Calculated properties

According to HSE06@PBE, the 3C-CSi (110) surface (15.4 Å film, hydrogen-capped) has a computed smallest valence-to-conduction band gap at the same k-point of 2.635 eV. Experimentally, bulk CSi (3C, F-43m) has a smallest direct gap of 6.0 eV (298 K).
At the DFT-PBE level, O3-CoNaO₂ shows a computed smallest valence-to-conduction band gap at the same k-point of 0.986 eV.
According to RPBE, the Mn₂Sb (100) surface (space group P4/nmm) (7.7 Å film) (remark: not the ground state) has a computed band gap of 0.00 eV.
At the DFT-PBE level, N substituting for O (next to 1 Si) in HfO₈SiSn₂ (space group Cmmm) (1 in 16) shows a computed HOMO-LUMO energy gap ΔE_HL of 1.177 eV.